DFT results

- orthorhombic HfSb3 (Cmcm): DFT (r2SCAN) elastic Debye temperature 260.6 K
- cubic Zr3ScCo8Al4 (Pm-3m): DFT (r2SCAN) elastic Debye temperature 476.7 K
- orthorhombic CsCuCdS2 (Cmme): DFT (r2SCAN) elastic Debye temperature 160.1 K
- SrPtWO6 (P312): DFT-PBEsol elastic Debye temperature 316.5 K
- tetragonal BaCaAu2 (P4/mmm): DFT-PBEsol elastic Debye temperature 166.4 K
- Si2S3O (C2): DFT-PBEsol elastic Debye temperature 386.1 K
- tetragonal RbKH2I4 (I422): AM05 elastic Debye temperature 102.1 K
- monoclinic Sc2CoSiGe (C2/m): DFT-PBEsol elastic Debye temperature 514.5 K
- rhombohedral Ba4SSe3 (R-3m): DFT-PBEsol elastic Debye temperature 221.9 K
- monoclinic Zr2NiGeSi (C2/m): DFT-PBEsol elastic Debye temperature 438.3 K
- monoclinic Ti3Fe5RuSi2Ge (Cm): hybrid DFT (HSE06) elastic Debye temperature 691.3 K
- Ga2PSb (Pmn21): DFT-PBEsol elastic Debye temperature 314.8 K
- Y3Sn4 (Cmcm): PET-MAD-S 1.6 (machine-learned potential) elastic Debye temperature 256.5 K
- triclinic Zn4Hf3SnO12 (P-1): MACE-MPA-0 (machine-learned potential) elastic Debye temperature 474.4 K
- rhombohedral RbLi2BiCl6 (R-3): DFT-PBEsol elastic Debye temperature 172.2 K
- orthorhombic Ca8Zn6CdIn (Cmmm): PET-MAD-S 1.6 (machine-learned potential) elastic Debye temperature 277.5 K